Formula	Case	Functional	Remark	Result
amorphous HfO2 with 6.7 OH per nm²	reaction O-H* + Hf(NMe2)4 → O-Hf(NMe2)3* + HNMe2 (Hf(NMe2)4 = tetrakis(dimethylamido)hafnium) at a full inhibitor layer of pinacolborane (bound by HBpin + H* → BC6H12O2* + H2; 3.3 per nm²), less one molecule per cell,, 1.19 nm² cell	rev-vdW-DF2//r2SCAN+rVV10	not checked against measurements; a surface atom is drawn up, over an unknown barrier; one patch of a glass that a learned potential made	reaction energy before product desorption, relative to the separated reactants 1.49 eV
amorphous SiO2 with 4.1 OH/nm²	reaction O-H* + Mo(MeCp)(CO)2(NO) → O-Mo(CO)2(NO)* + MeCpH (Mo(MeCp)(CO)2(NO) = dicarbonyl(methylcyclopentadienyl)(nitrosyl)molybdenum) at a full inhibitor layer of (dimethylamino)trimethylsilane (bound by SiMe3(NMe2) + H* → SiC3H9* + C2H7N; 2.8 per nm²), 1.45 nm² cell	r2SCAN+rVV10	not checked against measurements; one patch of a glass that a learned potential made; the slab has a lower form	reaction energy before product desorption, relative to the separated reactants 1.27 eV; ΔEr for non-interacting reactants going to non-interacting products 1.11 eV
pristine Ru(0001)	reaction Ru(EtCp)2 → C14H17Ru* + H* (by C-H scission; Ru(EtCp)2 = bis(ethylcyclopentadienyl)ruthenium) at a full inhibitor layer of benzenethiol (bound by PhSH → C6H5S* + ½ H2; 1.9 per nm²), less one molecule per cell,, 1.57 nm² cell	rev-vdW-DF2//r2SCAN+rVV10	not checked against measurements; the inhibitors move aside, over an unknown barrier	reaction energy before product desorption, relative to the separated reactants -1.86 eV
bare Cu(110)	reaction MoCl5 → MoCl4* + Cl*, 1.08 nm² cell	optB88-vdW//r2SCAN+rVV10	not checked against measurements	reaction energy to the adsorbed products relative to the separated reactants (annealed surface) -4.43 eV
clean TiN(100) surface	reaction Ru(EtCp)(NC4H4) → C11H12NRu* + H* (by C-H scission, on the surface's metal atoms; Ru(EtCp)(NC4H4) = (ethylcyclopentadienyl)(pyrrolyl)ruthenium) at a full inhibitor layer of aniline (bound by aniline → C6H6N* + ½ H2; 4.5 per nm²), less one molecule per cell,, 1.78 nm² cell	r2SCAN+rVV10	not checked against measurements; other bonds change too	reaction energy before product desorption, relative to the separated reactants 0.14 eV
bare W(110)	reaction C5H14NSi* + H2 → SiMe3(NMe2) + H* at a full inhibitor layer of (dimethylamino)trimethylsilane (bound by SiMe3(NMe2) → SiC5H14N* + ½ H2; 2.0 per nm²), 1.48 nm² cell	r2SCAN+rVV10	this method missed its lab check on layers' densities and losses	reaction energy before product desorption, relative to the separated reactants -0.57 eV; ΔEr for non-interacting reactants going to non-interacting products 0.50 eV; energy cost of desorbing the volatile by-product 1.07 eV
native oxide of molybdenum, modeled as amorphous MoO3 with 4.1 OH per nm²	reaction O-H* + MoCl5 → O-MoCl4* + HCl at a full inhibitor layer of pyridine (bound by pyridine → C5H4N* + H*; 2.0 per nm²), less one molecule per cell,, 1.46 nm² cell	optB88-vdW//r2SCAN+rVV10	not checked against measurements; a structure isn't fully relaxed; one patch of a glass that a learned potential made	ΔEr for non-interacting reactants going to non-interacting products -1.08 eV
bare amorphous Al2O3 substrate	reaction Ru(tmm)(CO)3 → Ru(tmm)(CO)2* + CO (Ru(tmm)(CO)3 = tricarbonyl(trimethylenemethane)ruthenium) at a full inhibitor layer of aniline (bound by aniline → C6H6N* + H*; 2.7 per nm²), 1.11 nm² cell	r2SCAN+rVV10	not checked against measurements; one patch of a glass that a learned potential made	reaction energy before product desorption, relative to the separated reactants 1.65 eV; ΔEr for non-interacting reactants going to non-interacting products 1.48 eV
amorphous Si3N4 with 4.3×10¹⁴ cm⁻² NH2 and 4.3×10¹⁴ cm⁻² NH	reaction N-H* + Ru(dmpd)2 → N-Ru(dmpd)* + Hdmpd (Ru(dmpd)2 = bis(2,4-dimethylpentadienyl)ruthenium), 1.16 nm² cell	r2SCAN+rVV10	not checked against measurements; its edge-sharing tetrahedra may be unusually reactive; one patch of a glass that a learned potential made; the slab has a lower form	overall reaction energy, separated reactants to separated products (annealed surface) 0.68 eV